AlCuWTi (F-43m, #216) by r2SCAN meta-GGA -> formation energy 0.08 eV/atom
Zn2Ag (I4/mcm, #140) by SevenNet-0 (machine-learned potential) -> formation energy 0.03 eV/atom
Ga3AlN4 (P-43m, #215) by DFT (PBEsol) -> formation energy -0.84 eV/atom
LuRbS2 (R-3m, #166) by DFT (PBEsol) -> formation energy -1.85 eV/atom
AgCo2W (P4/mmm, #123) by DFT-LDA -> formation energy 0.38 eV/atom
Ru2GeTa (P4/mmm, #123) by DFT (PBEsol) -> formation energy -0.30 eV/atom
Ti2WTa (F-43m, #216) by SevenNet-l3i5 (machine-learned potential) -> formation energy -0.11 eV/atom
TiSiC2 (P-4m2) by DFT-LDA -> formation energy -0.01 eV/atom
NbTiC2 (P4/mmm, #123) by PET-OMAD-S (machine-learned potential) -> formation energy -0.82 eV/atom
YInScN3 (P3m1, #156) by SevenNet-0 (machine-learned potential) -> formation energy -1.12 eV/atom
GeSSe (P3m1, #156) by DFT-LDA -> formation energy -0.24 eV/atom
defect chalcopyrite Al2HgSe4 by DFT-LDA -> formation energy -0.69 eV/atom